DFT results

Within transition-state theory on r²SCAN+rVV10, the reaction Mo(CO)6 → Mo(CO)5* + CO at a full inhibitor layer of CF3COOH (bound by CF3COOH + OH* → C2O2F3* + H2O; 3.4 per nm²), less one molecule per cell, on a-SiO₂ with an OH site density of 4.1 sites/nm² (1.45 nm² surface unit cell, gas-phase pressure of 10 Pa) (remark: not checked against measurements; one patch of a glass that a learned potential made; the slab has a lower form; with estimated vibrations) is found to have a log10(k_des/s⁻¹) of the gaseous product at 250 °C of 12.4 and a log10 of the fraction of impinging molecules that react at 250 °C of -12.4.